{"formula": "bare (110) face of NiAl", "case": "Ni atom (in C3NiO3; bonded to 3 C, and to 2 Ni and Al of the surface) of reacted Ni(CO)4 (split into C3NiO3 (on Al and Ni) and CO (on Ni)), coverage 1.08 per nm²", "xc": "r2SCAN on r2SCAN+rVV10 geometries", "remark": "other products may be lower", "Bader charge of Ni (ground state) [e]": 0.03, "Bader charge of Ni (with the core hole, counting its charge) [e]": 0.23, "adsorbate's gain of Bader electrons with the core hole (which overstates the charge transfer)": 0.76}
{"formula": "clean NiSi(010) (Pnma setting, b the shortest axis)", "case": "surface Ni atom (bonded to 4 Si, and to Mg of the adsorbate; level with the adsorbate-free surface's top heavy atom) beside intact adsorbed MgCp2, coverage 0.89 per nm²", "xc": "r2SCAN on r2SCAN+rVV10 geometries", "remark": "the thin slab distorts; the surface is metastable, as it has a lower form; partly dissociated, with a bond stretched by over 18%; at best metastable, as a reacted form is lower", "Bader charge of Ni (ground state) [e]": -0.66, "Bader charge of Ni (with the core hole, counting its charge) [e]": -0.22}